DFT-HSE06 predicts that a neutral tantalum vacancy defect (next to 8 Ta) in Ta₃W in P4/mmm, #123 (32-atom supercell) has a density of states within about 0.4 eV of the Fermi energy of 0.839 states/eV per atom. DFT-r2SCAN predicts that IrRh6Pd in P4/mmm has a lattice constant a of 3.813 angstrom and a unit-cell edge length c of 7.656 angstrom. PET-MAD-S 1.6 (machine-learned potential) gives Cs₂SnZn₂Te₄(010) surface in C2/m, #12 (9.0 Å slab) a surface formation energy of 0.3 J m-2. DFT-PBEsol predicts that the (100) surface of K2LaReN4 in I-4 (9.1 Å film) has an electron affinity χ of 2.6 eV. DFT-r2SCAN predicts that CaMg₃Cu₃ in P6₃/m, #176 has a density of states within about 0.4 eV of the Fermi energy of 0.350 states/eV per atom. DFT-r2SCAN predicts that Pb substituting for Sb in LaNiSb in P63/mmc (1 in 8) has a density of states within about 0.4 eV of the Fermi energy of 0.524 states/eV per atom. DFT-PBEsol gives a sheet of AsP in C2/m, #12 (1L) (remark: doubtful: it includes the strain energy of another functional's geometry) a ΔH_f of 0.1 eV atom⁻¹. DFT (LDA) gives Ag₄Hg₂Sn₂S₅ClSe₂ in P1, #1 (near pair) (remark: doubtful: it includes the strain energy of another functional's geometry) a pair interaction energy (negative = attractive) of -1.255 eV. DFT-r2SCAN gives an aluminum atom occupying an iron lattice site in L10 NiFe in P4/mmm, #123 (1 out of 16) a lattice constant a of 2.521 angstrom, a unit-cell edge length c of 3.523 angstrom, a mean dopant–neighbour distance over the 12 closest atoms of 2.523 angstrom and a relative change in volume per atom of 0.285 %. vdW-DF2 gives Sc₄PdNi₂Zn(101̄0) surface in R3̄m, #166 (6.5 Å slab) a density of states within about 0.2 eV of the Fermi energy of 0.875 states/eV per atom. DFT-PBEsol predicts that an antimony atom occupying a germanium lattice site (site 5 of 6) in Ge₆C in C2/m, #12 (1 out of 24) has a ΔE_sub of 0.8 eV. SevenNet-0 (machine-learned potential) gives MnFe₂Pt₂Ni in P4/mmm, #123 (remark: not the ground state) a lowest Γ-point phonon frequency excluding acoustic modes (imaginary reported as negative) of 54.66 1/cm.